1. an O vacancy near the interface of amorphous SiO2 on amorphous InGaZnO4 (model 2), 1.2 Å into the amorphous InGaZnO4 from interface 1, total charge 0, reaction: the O vacancy + H2 → 2 H on its cations: r²SCAN + transition-state theory with a kT/h prefactor (remark: one path at one site in one model; the products have a lower arrangement; not checked against measurements) log10 of the zero-point-corrected reverse rate per second (at 125 °C) 3.6, log10 of the zero-point-corrected reverse rate per second (at 400 °C) 7.7
2. amorphous In-Ga-Zn oxide (In:Ga:Zn = 1:3:6), O atom (neighbours Ga at 1.80 Å (which has 4 O), Zn at 1.96 Å (5 O), In at 2.14 Å (5 O)), defect-free, quenched sample 2, 1 eV broadening, energy scale calibrated to ZnO's measured peak: r²SCAN with a full core hole (remark: such values missed their lab check; a learned potential made the glass) onset of the O K-edge absorption (where the cross-section reaches 0.25 Mb) 531.95 eV, centroid of the O K-edge absorption (over 528 to 548 eV) 538.35 eV, peak energy of the O K-edge absorption (1st of 3 peaks) 533.5 eV, peak energy of the O K-edge absorption (2nd of 3 peaks) 535.5 eV, peak energy of the O K-edge absorption (3rd of 3 peaks) 538.4 eV
3. amorphous InGaZnO₄ quenched at 270 K/ps, Ga atom (bonded to 4 O at 1.83 to 1.87 Å), quenched sample no. 7, free of defects: LAK on r²SCAN geometries (remark: such values missed their lab check; a learned potential made the glass) quadrupole coupling C_Q of ⁷¹Ga -9.0 MHz
4. disordered RuO2 layer on Ru(0001), with 3.8 OH per nm² (a model of ruthenium's native oxide), reaction Hacac → C5H7O2* + H* (by C-H scission; Hacac = acetylacetone (enol)), 1.57 nm² cell, gas at 10 Pa: transition-state theory on optB88-vdW//r²SCAN+rVV10 (remark: r2SCAN+rVV10 missed its lab check on sticking probabilities; a structure isn't fully relaxed; its electronic state is in doubt; one patch of a glass that a learned potential made; the path was followed in a higher electronic state; with estimated vibrations) log10 of the rate constant of the reaction from the adsorbed state in s⁻¹ (250 °C) 4.6
5. one NO molecule on unsupported monolayer h-BN containing a four-vacancy cluster (one N site and its three first neighbors) with substitutional O at its 6 edge sites: transition-state theory on RPBE-D3(0) on r²SCAN+rVV10 geometries (remark: not checked against measurements; a lower site may be missing; rough, by a factor of ten or more; no tunnelling) log10 of the rate of crossing the barrier through the sheet in s⁻¹ (per opening, from the gas at 1 bar, 25 °C) -9.8, log10 of the rate of crossing the barrier through the sheet in s⁻¹ (per opening, from the gas at 1 bar, 400 °C) -1.7
6. F-terminated m-ZrO₂(1̄11) (18.0 F nm⁻²), ligand transfer F* + Hhfac → hfac* + HF, which hands hfac to a top Zr atom (originally bonded to 5 F and 3 O), periodic surface cell, 1.33 nm² in area: HSE06-D3(BJ)//r²SCAN+rVV10 (remark: not checked against measurements; includes a rearrangement after desorption; the starting site has a lower form; the surface is metastable, as it has a lower form) desorption energy of the gaseous product -0.56 eV
7. clean Ru(0001), Cl atom (bonded to 3 Ru of the surface) of reacted SiCl2 (split into ClSi (on Ru) and Cl (on Ru)), surface coverage 0.99 nm⁻²: PBEsol ΔSCF on r²SCAN+rVV10 geometries (remark: its lab check passed, but had no case like this; other products may be lower) core-level Cl 2p3/2 binding energy (from the Fermi level, calibrated to one measured line) 198.92 eV
8. amorphous In-Zn oxide (In:Zn = 1:2), In atom (neighbours O at 2.12, 2.12, 2.18 and 2.30 Å; nearest metal Zn at 3.00 Å; 2.17 Å from the defect) with the most spin in its sphere at an O vacancy (charge +1; the missing O was bonded to 1 In and 3 Zn; nearest metals In at 2.2 Å, Zn at 2.4 Å, Zn at 2.5 Å, Zn at 2.6 Å and Zn at 3.3 Å): LAK on r²SCAN geometries (remark: not checked against measurements; a learned potential made the glass; the structure isn't a minimum in HSE06; it may ionize in a larger cell; the isotropic part lacks core polarization; this form is never the stable one in HSE06) isotropic ¹¹⁵In hyperfine coupling 3681 MHz, principal ¹¹⁵In hyperfine value (smallest in size) 3593 MHz, principal ¹¹⁵In hyperfine value (middle in size) 3602 MHz, principal ¹¹⁵In hyperfine value (largest in size) 3848 MHz
9. gaseous Ca(O2CH)2, name: bis(formato)calcium: ωB97M-V//ωB97X-D3(BJ) (remark: not checked against measurements) vertical ionization energy 11.07 eV, adiabatic ionization energy (the cation is rearranged) 9.88 eV, adiabatic electron affinity 0.14 eV, anion vertical detachment energy 0.52 eV
10. amorphous InGaZnO_x (In/Ga/Zn molar ratio 1/3/2), without defects: LAK on r²SCAN geometries (remark: such values missed their lab check, which had only other elements; a learned potential made the glass) mean size of the quadrupole coupling C_Q of ¹¹⁵In (mean over 6 quenched samples) 206 MHz, mean size of the quadrupole coupling C_Q of ¹¹⁵In (lowest of 6 quenched samples) 175 MHz, mean size of the quadrupole coupling C_Q of ¹¹⁵In (highest of 6 quenched samples) 248 MHz, scatter (1σ) of the mean size of the quadrupole coupling C_Q of ¹¹⁵In (over 6 quenched samples) 25 MHz
11. LaNiZn (P6̄2m), crystal structure from r2SCAN: HSE ballistic conductance per area (across the (0001) plane) 0.587 ×10¹⁵ S/m², ballistic conductance per area (across the (10-10) plane) 0.384 ×10¹⁵ S/m², ballistic conductance per area (across the (11-20) plane) 0.386 ×10¹⁵ S/m², ballistic conductance per area (across the (10-11) plane) 0.564 ×10¹⁵ S/m²
12. chlorinated (1̄11) facet of m-HfO₂ carrying 9.2 Cl per square nanometre, reaction Hf* + 4 Cl* + HBr(g) → Hf vacancy + HfCl3Br(g) + HCl(g) at a top Hf atom (originally bonded to 4 O and 3 Cl), periodic surface cell, 1.31 nm² in area: RPBE//r²SCAN+rVV10 (remark: r2SCAN+rVV10 missed its lab check on which materials etch; includes the strain of a crowded layer; may include a rearrangement of the surface) overall reaction energy per atom removed -2.43 eV